Computed values

Calculations on the etch step (*N)2(*NH)Si(CH3) + HF(g) + H2O(g) → (*N)2SiF(CH3)···*NH2 + H2O(g) (HF adding across the Si-N back bond (to *NH), with H2O as the proton's relay) on β-Si3N4(0001) with surface group densities of 6.0 nm⁻² for NH2 and 6.0 nm⁻² for NH (1.50 nm² cell) with HSE06-D3(BJ)//r2SCAN+rVV10 (remark: r2SCAN+rVV10 missed its lab check on barriers; a proton is already shared or passed in the adsorbed state) yield a reaction barrier measured from the adsorbed initial state of 1.41 eV. With r2SCAN+rVV10, we obtain for the reaction O-H* + Si(OMe)4 → O-Si(OMe)3* + MeOH (first ligand exchange) on α-cristobalite SiO2(101) with a single-silanol density of 4.9 nm⁻² (1.63 nm² cell) (remark: this method missed its lab check on barriers; a higher saddle may lie on the way) a ΔE‡ relative to the adsorbed reactants of 1.10 eV, an E_TS relative to the separated reactants of -0.03 eV and an activation barrier for the reverse reaction, starting from the adsorbed products of 0.94 eV. With r2SCAN+rVV10, we obtain for the reaction Si-H* + Ge2H6 → Si-GeH3* + GeH4 (ligand exchange on a hydrogen-ended surface; GeH3 = germyl) on Si(100)-2×1 fully terminated by H–Si–Si–H dimers (1.18 nm² cell) (remark: not checked against measurements) a ΔE‡ relative to the adsorbed reactants of 2.40 eV, an E_TS relative to the separated reactants of 2.04 eV, an activation barrier for the reverse reaction, starting from the adsorbed products of 1.02 eV and an overall energy barrier including desorption (largest rise from any state to a subsequent one) of 2.40 eV. Calculations on the etch step (*Ge)(*GeH)2Ge• + CH2F2(g) → (*Ge)(*GeH)2GeF + CH2F(g) (the dangling bond taking F from CH2F2) on (110) surface of germanium with every outermost atom terminated by a single hydrogen atom (1.36 nm² cell) with rev-vdW-DF2//r2SCAN+rVV10 (remark: r2SCAN+rVV10 missed its lab check on barriers; semilocal DFT tends to lower or remove radicals' barriers) yield a reaction barrier measured from the adsorbed initial state of 1.07 eV, a barrier height relative to the separated reactants of 0.90 eV, an E_a,rev (from adsorbed products) of 0.55 eV and an overall energy barrier (largest increase from any state to a subsequent one, including desorption) of 1.07 eV.